Compound & Space group & Theory & Result \\
\hline
ZnCrTi(PO$_{4}$)$_{3}$ & R3c & r²SCAN+U shifted to the HSE06 gap & long-wavelength limit of the optical refractive index n$_{∞}$ 1.79; ion-clamped dielectric constant 3.21; real part of the complex refractive index at 589 nm 1.83; Δn (long-wavelength limit) 0.036; refractive-index anisotropy at 589 nm 0.038; Abbe no. 30 \\
ZnAmCl4 & I41/a & r²SCAN+rVV10 shifted to the HSE06 gap & long-wavelength limit of the optical refractive index n$_{∞}$ 1.93; ion-clamped dielectric constant 3.72; real part of the complex refractive index at 589 nm 2.02; Δn (long-wavelength limit) 0.022; refractive-index anisotropy at 589 nm 0.034; direct absorption onset at α = 1 μm⁻¹ 2.73 eV \\
K$_{5}$OI$_{2}$Br & Immm & r²SCAN+rVV10 shifted to the HSE06 gap & long-wavelength limit of the optical refractive index n$_{∞}$ 1.67; ion-clamped dielectric constant 2.78; real part of the complex refractive index at 589 nm 1.70; Δn (long-wavelength limit) 0.017; refractive-index anisotropy at 589 nm 0.018; direct absorption onset at α = 1 μm⁻¹ 3.18 eV \\
CsAlO$_{2}$ & Fd$\bar{3}$m & r²SCAN shifted to the HSE06 gap & long-wavelength limit of the optical refractive index n$_{∞}$ 1.73; ion-clamped dielectric constant 3.00; real part of the complex refractive index at 589 nm 1.75; Abbe no. 51; direct absorption onset at α = 1 μm⁻¹ 6.77 eV; theoretical E$_{onset}$ − E$_{g}$ 0.64 eV \\